Measurements on unstrained MgCO3 (magnesite, R-3c) find a = 4.633, c = 15.016 Å (synthetic) and a density of 3.05 g/cm³ (approximate, natural mineral). According to PBE, magnesite (MgCO3) [R-3c] (-1.5% biaxial strain in the (11-20) plane) has an a-axis lattice constant of 4.642 angstrom, a unit-cell parameter c of 14.95 angstrom, a mass density of 2.978 g/cm³, a mean nearest-neighbor separation of 1.454 angstrom, a shortest Mg–X distance (X in the first shell) of 2.089 angstrom and a longest Mg–X distance (X = first-shell neighbor) of 2.125 angstrom.
According to r2SCAN, the lithium niobium selenide LiNbSe3 [No. 167] (P = 2 GPa) has an a-axis lattice constant of 6.720 angstrom, a unit-cell parameter c of 16.84 angstrom, a mass density of 5.093 g/cm³, a mean nearest-neighbor separation of 2.499 angstrom, a shortest Li–X distance (X in the first shell) of 2.486 angstrom and a longest Li–X distance (X = first-shell neighbor) of 2.486 angstrom.
According to PBEsol, the potassium gallium oxide K3GaO3 [No. 12] has an a-axis lattice constant of 7.082 angstrom, a unit-cell parameter b of 11.05 angstrom, a unit-cell parameter c of 6.452 angstrom, a mass density of 3.159 g/cm³, a mean nearest-neighbor separation of 2.191 angstrom and a β angle of the conventional unit cell of 101.8 deg.
At the PBE level, the Tm-Fe-Co-Ga compound Tm2Fe2CoGa9 [No. 63] shows an a-axis lattice constant of 12.74 angstrom, a unit-cell parameter b of 7.328 angstrom and a unit-cell parameter c of 9.480 angstrom.
At the PBE level, ordered Mg0.5Cd0.5Te [No. 115] (uniaxially strained by -2.4% along [001]) shows an a-axis lattice constant of 4.695 angstrom, a unit-cell parameter c of 6.376 angstrom, a mass density of 4.631 g/cm³, a mean nearest-neighbor separation of 2.825 angstrom, a shortest Te–X distance (X in the first shell) of 2.812 angstrom and a longest Te–X distance (X = first-shell neighbor) of 2.863 angstrom.
In the lab, ZrSiO4 (phase not stated) shows a density of 4.6 g/cm³ (tetragonal). According to r2SCAN, zirconium silicate [No. 125] has an a-axis lattice constant of 5.096 angstrom, a unit-cell parameter c of 4.511 angstrom, a mass density of 5.196 g/cm³, a mean nearest-neighbor separation of 1.753 angstrom, a shortest Si–X distance (X in the first shell) of 1.661 angstrom and a longest Si–X distance (X = first-shell neighbor) of 1.661 angstrom.
According to PBE+U, Tl2MnO2F [C2/m] has an a-axis lattice constant of 6.134 angstrom, a unit-cell parameter b of 3.369 angstrom, a unit-cell parameter c of 19.24 angstrom and a β angle of the conventional unit cell of 91.20 deg.
According to PBE, Cs4Cu6Te5 [P31m] (+1.6% biaxial strain in the (11-20) plane) has an a-axis lattice constant of 10.76 angstrom, a unit-cell parameter c of 6.341 angstrom, a mass density of 4.143 g/cm³, a mean nearest-neighbor separation of 2.821 angstrom, a shortest Te–X distance (X in the first shell) of 2.450 angstrom and a longest Te–X distance (X = first-shell neighbor) of 2.478 angstrom.
According to PBE, GeSi3C3Sn [Pmm2] (-3% uniaxial strain along [100]) has an a-axis lattice constant of 3.044 angstrom, a unit-cell parameter b of 7.417 angstrom, a unit-cell parameter c of 4.824 angstrom, a mass density of 4.751 g/cm³, a mean nearest-neighbor separation of 2.017 angstrom and a shortest Si–X distance (X in the first shell) of 1.874 angstrom.
According to PBEsol, Ba2Bi2O2Se3 [No. 12] has an a-axis lattice constant of 13.93 angstrom, a unit-cell parameter b of 4.169 angstrom, a unit-cell parameter c of 9.761 angstrom, a mass density of 6.790 g/cm³, a mean nearest-neighbor separation of 2.488 angstrom and a β angle of the conventional unit cell of 123.9 deg.
Measurements on unstrained CdSe (P63mc) find a = 4.299, c = 7.015 Å (300 K). Measurements on unstrained CdSe (hexagonal, P63mc) find a density of 5.672 g/cm³ (single crystal). According to PBEsol, wurtzite cadmium selenide (+1.6% equibiaxial strain in (0001)) has an a-axis lattice constant of 4.377 angstrom, a unit-cell parameter c of 6.929 angstrom, a mass density of 5.529 g/cm³, a mean nearest-neighbor separation of 2.649 angstrom, a shortest Se–X distance (X in the first shell) of 2.649 angstrom and a longest Se–X distance (X = first-shell neighbor) of 2.655 angstrom.
At the r2SCAN level, the tungsten molybdenum nitride W2Mo5N7 [No. 187] shows an a-axis lattice constant of 2.865 angstrom, a unit-cell parameter c of 20.03 angstrom, a mass density of 11.03 g/cm³, a mean nearest-neighbor separation of 2.173 angstrom, a shortest N–X distance (X in the first shell) of 2.154 angstrom and a longest N–X distance (X = first-shell neighbor) of 2.230 angstrom.